First-principles data

IrNi4 (I4/m), (101) slab, 9.0 Å thick by optPBE-vdW → net magnetic moment μ 0.4 μB per atom